DFT results

At the RPBE on r²SCAN+rVV10 geometries level, a ferroelectric Pca2_1 Hf$_{0.5}$Zr$_{0.5}$O$_{2}$(001) film sandwiched between N-terminated TiN(111) electrodes under short-circuit conditions (8 cation planes thick, ordered alloy, rock-salt TiN strained to fit the film, abrupt single-domain model, polarization counted from cubic fluorite, with 1/2 H added for each outermost cation at its top interface, at the top electrode) (remark: the same calculation in r2SCAN+rVV10 missed its lab check; an electrode reconstructed; includes any change in the interface's bonding) shows a change in the electron barrier on polarization switching (pointing away from the electrode minus toward it) of -1.82 eV.